Computed values

reidite-type HfSiO4 by DFT (r2SCAN) => density 7.71 g cm⁻³, energy relative to competing phases 71 meV/atom, E_coh 7.11 eV per atom [experiment: density 7.76 g/cm³ (scheelite type)]
AlZnCa [P-6m2] by DFT (r2SCAN) => density 3.35 g cm⁻³, energy relative to competing phases 30 meV/atom, E_coh 2.69 eV per atom, total DOS at the Fermi energy 0.37 per eV per atom
RhCoF6 [P-1] by r²SCAN+U => density 4.69 g cm⁻³
RbReO4 [I41/a] by DFT (r2SCAN) => density 4.95 g cm⁻³, E_coh 5.33 eV per atom [experiment: density 4.99 g/cm³ (H0_4)]
PtRh3 [I4/mmm] by DFT (r2SCAN) => density 14.83 g cm⁻³, E_coh 5.52 eV per atom, total DOS at the Fermi energy 1.42 per eV per atom
NiLu [Pnma] by DFT (r2SCAN) => density 10.53 g cm⁻³, energy relative to competing phases -50 meV/atom, E_coh 4.94 eV per atom, total DOS at the Fermi energy 0.58 per eV per atom
WTlOCl4 [C2/m] by r²SCAN+U+rVV10 => density 5.56 g cm⁻³, energy relative to competing phases -5 meV/atom
AlInZnTe4 [I-4] by r²SCAN+rVV10 => density 5.30 g cm⁻³, E_coh 3.10 eV per atom
Al3Mo [Immm], spin polarization neglected by DFT (r2SCAN) => density 4.93 g cm⁻³, E_coh 4.39 eV per atom, total DOS at the Fermi energy 0.822 per eV per atom
VF4 [Pmna] by r²SCAN+rVV10 => density 3.48 g cm⁻³, energy relative to competing phases 10 meV/atom, E_coh 4.82 eV per atom [experiment: VF4 (P21/c): cohesive energy 4.63 eV per atom (heats of formation); VF4 (hexagonal): density 3150 kg/m³]
PbLi2O3 [C2/m] by DFT (PBE) => density 6.60 g cm⁻³, energy relative to competing phases -12 meV/atom, E_coh 4.00 eV per atom
ReVB2 [Amm2] by DFT (r2SCAN) => density 11.43 g cm⁻³, E_coh 6.77 eV per atom, total DOS at the Fermi energy 0.48 per eV per atom
AuCsO [I4/mmm] by DFT (PBE) => density 6.75 g cm⁻³, energy relative to competing phases -74 meV/atom, E_coh 3.15 eV per atom [experiment: AuCsO (tetragonal, KAgO type, I-4): density 7.26 g/cm³ (directly measured density)]
CaNa2As [P4/nmm] by r²SCAN+rVV10 => density 2.49 g cm⁻³, energy relative to competing phases 105 meV/atom, E_coh 2.56 eV per atom, total DOS at the Fermi energy 0.17 per eV per atom
Ni2TlSbTe2 [P63/mmc] by DFT (r2SCAN) => density 8.31 g cm⁻³, energy relative to competing phases 17 meV/atom, E_coh 3.34 eV per atom, total DOS at the Fermi energy 0.47 per eV per atom
K3B6O10Cl [R3m] by DFT (r2SCAN) => density 2.42 g cm⁻³, energy relative to competing phases -13 meV/atom, E_coh 6.03 eV per atom [experiment: density 2.428 g/cm³ (calculated from X-ray cell, X-ray diffraction)]
PtMg3 [P63/mmc] by DFT (r2SCAN) => density 5.88 g cm⁻³, energy relative to competing phases 17 meV/atom, E_coh 3.31 eV per atom, total DOS at the Fermi energy 0.48 per eV per atom
Re2Mn3Cl14 [C2] by r²SCAN+rVV10 => density 3.98 g cm⁻³, energy relative to competing phases 7 meV/atom, E_coh 3.61 eV per atom
MnB4 [P21/c], spin polarization neglected by DFT (r2SCAN) => density 4.56 g cm⁻³, E_coh 5.82 eV per atom, total DOS at the Fermi energy 0.02 per eV per atom [experiment: MnB4 (C2/m): density 4.45 g/cm³ (X-ray density)]
La3Al [Pnma] by DFT (PBE) => density 5.79 g cm⁻³, energy relative to competing phases 78 meV/atom, E_coh 4.16 eV per atom, total DOS at the Fermi energy 1.24 per eV per atom [experiment: La3Al (hexagonal, P63/mmc): density 5.971 g/cm³ (X-ray density)]
Mn2RuC6N6 [P-31m] by DFT (r2SCAN) => density 2.88 g cm⁻³, energy relative to competing phases 149 meV/atom, E_coh 5.83 eV per atom
Ac4N2S3 [C2/m] by DFT (r2SCAN) => density 6.74 g cm⁻³, energy relative to competing phases 14 meV/atom
BeLiAs [P63/mmc] by r²SCAN+rVV10 => density 3.26 g cm⁻³, E_coh 3.40 eV per atom [experiment: BeLiAs (ZrSiS type, P4/nmm): density 3.41 g/cm³ (single crystal)]
VCrBr4 [C2/c] by r²SCAN+U+rVV10 => density 4.49 g cm⁻³, energy relative to competing phases 6 meV/atom